According to r2SCAN, trigonal Zn17Sc22O24 (space group #147) (spin polarization neglected) has a volume of 13.6 Å³ per atom.